Computed values

amorphous InGaZnO4, Ga atom (neighbours O at 1.89, 1.94, 1.97 and 1.99 Å; H at 1.64 Å; nearest metal In at 2.97 Å; 1.64 Å from the defect) at an O vacancy holding one H (charge 0; as H on metal; the missing O was bonded to 2 In, 1 Ga and 1 Zn; nearest metals Ga at 2.1 Å, In at 2.2 Å, Zn at 2.3 Å, In at 2.3 Å and Zn at 3.3 Å); HSE06 on r2SCAN geometries (remark: a learned potential made the glass; the structure isn't a minimum in HSE06; it may ionize in a larger cell; this form is never the stable one in HSE06); s contribution to the local spin moment in the PAW sphere 0.010 electrons; p-electron spin moment of the atom within its PAW sphere 0.012 electrons; nd↑ − nd↓ in the atom's PAW sphere 0.003 electrons